compound	symmetry	case	functional	result
Mo6Fe11C5	C2/m	(010) surface	DFT (r2SCAN)	surface energy σ 2.62 J/m^2
orthorhombic SrRhBi(100) slab	Pnma	-	DFT (r2SCAN)	work function 3.87 eV
monoclinic Ga2V3O8	C2/c	-	r²SCAN+U	density 4.98 g/cm³; energy above the lowest-energy combination of other phases 27 meV per atom
hexagonal CdSe (cadmium selenide)	P63mc	-	hybrid DFT (HSE06)	BTE-calculated κ_latt in the direction of easiest heat flow at room temperature (DFT-HSE06) 7.61 W m⁻¹ K⁻¹